Computed values

Q: What does harmonic transition-state theory on RPBE//rev-vdW-DF2 give for the reaction Ru(EtCp)(dmpd)* → Ru(dmpd)* + (EtCp)* on Ru(0001) precovered with 0.6 dmpd per nm² (1.59 nm² cell, dmpd: 2,4-dimethylpentadienyl) (remark: DFT didn't follow the whole path; the saddle is mainly another motion than the bond's breaking; may be too fast, as any rise to the separated fragments isn't counted; the reactant is unbound in this method, so this means little)?
A: The log10 k$_{f}$(200 °C) in s⁻¹ is -2.2, the log10 k$_{f}$(300 °C) in s⁻¹ is 0.3 and the log10 k$_{f}$(400 °C) in s⁻¹ is 2.1.